Calculated properties

Task: estimate the HSE06 result for CaGeO$_{3}$ wollastonite.
Answer: computed energy gap 5.42 eV

Q: What does HSE06 give for Ta$_{2}$Co$_{2}$GaAs [I$\bar{4}$2d, tetragonal]?
A: The computed energy gap is 1.37 eV.

Q: What does r2SCANh give for Zn$_{16}$Sn$_{7}$TeO$_{32}$ [C2/m, monoclinic]?
A: The computed energy gap is 1.79 eV.

Task: estimate the HSE06 result for K$_{3}$GdI$_{6}$ [C2, monoclinic].
Answer: computed energy gap 4.26 eV

Q: What does r2SCAN+rVV10 give for CaMg$_{3}$Se$_{4}$ [P4/mmm, tetragonal]?
A: The computed energy gap is 2.19 eV.

Q: What does an optimally tuned hybrid with spin-orbit coupling give for CuAl$_{2}$PN$_{4}$ [I$\bar{4}$2m, tetragonal]?
A: The computed energy gap is 3.46 eV.

Task: estimate the optB86b-vdW result for NaNbF$_{6}$ [R$\bar{3}$, rhombohedral].
Answer: computed energy gap 5.66 eV

Task: estimate the HSE06 result for Li$_{4}$CaGd$_{2}$Al$_{2}$N$_{6}$ [C2/m, monoclinic].
Answer: computed energy gap 3.17 eV